DFT results

* Si DB (Si_3 back-bonded) near SiO2/Si0.75Ge0.25(001), with Si0.75Ge0.25 strained to Si, 0.8 Å into the Si0.75Ge0.25 from interface 2, total charge 0, reaction: Si-F + H2O → Si-OH + HF: r²SCAN+rVV10 (remark: one path at one site in one model; may include a change elsewhere in the stack; not checked against measurements) forward reaction barrier 0.71 eV, reverse reaction barrier 0.38 eV, energy of the final state relative to the initial state 0.33 eV
* host O atom near the interface of a-HfO2 on a-In2O3, 0.3 Å into the amorphous In2O3 from interface 2, total charge +1, reaction: O-H → H on another O, sought towards the channel's middle: r²SCAN (remark: one path at one site in one model; not checked against measurements) forward reaction barrier 0.36 eV, reverse reaction barrier 0.60 eV, energy of the final state relative to the initial state -0.23 eV
* near-interface Si dangling bond with three O neighbours in SiO2/Si(001) (model 3), 3.6 Å into the amorphous SiO2 from interface 2, total charge 0, reaction: Si• + HF → Si-F + H: HISS (remark: one path at one site in one model; the released atom ends up bonded, not free; more than one step, with one saddle converged; not checked against measurements) forward reaction barrier 1.21 eV
* O_3≡Si• defect near the interface of SiO2 on the polar faces of 4H-SiC, 4.6 Å into the amorphous SiO2 from interface 1, the Si face, (0001), of 4H-SiC against SiO2, total charge 0, reaction: Si• + H2 → Si-H + H: LC-ωPBE (remark: one path at one site in one model; the same calculation in HSE06 missed its lab check) forward reaction barrier 0.52 eV, reverse reaction barrier 0.28 eV, energy of the final state relative to the initial state 0.25 eV